Calculated properties

revTPSS gives the (11-20) surface of Hg2SSe (P3m1) (8.5 Å film) (remark: doubtful: it includes the strain energy of another functional's geometry) a surface energy of 0.1 J m-2.

PBE+D3 gives the (010) facet of AlInN2 (Pna2_1, #33) (13.3-Å-thick slab) (remark: doubtful: it includes the strain energy of another functional's geometry) a surface energy of 2.0 J m-2.